Computed values

monoclinic Sn3Si4C5Ge2 [Cm] by PBE -> DOS within ~0.4 eV of EF 0.214 states/eV per atom
cubic MnPd [Pm-3m] by PBE -> DOS within ~0.4 eV of EF 0.587 states/eV per atom, maximum spin magnetic moment on a single atom 3.598 μB [experiment: MnPd (CuAuI type, P4/mmm): ordered moment 4.4 μB (for Mn, 298 K, neutron diffraction)]
orthorhombic Zr2NbN3 [Cmcm] by PBEsol -> DOS within ~0.4 eV of EF 0.404 states/eV per atom
monoclinic HfWO4 [Pc], +4.5% [001]/[010] shear strain by BLYP (remark: doubtful: the average over energy may be far from the value at the Fermi level itself, and can even change the other way) -> DOS within ~0.4 eV of EF 0.354 states/eV per atom